{"compound": "Pt/Ag(111) (single adatom, 1.5% biaxial compression)", "method": "r2SCAN+rVV10", "d(ad–Ag), shortest, most stable site [Å]": 2.60, "adatom z coordinate at its ground-state site, with the clean surface's topmost atom at z = 0 [Å]": 1.93, "QTAIM (Bader) charge at the minimum-energy site [e]": -0.42, "unsigned Hirshfeld spin moment of the adatom in its ground-state adsorption site [μ_B]": 0.00}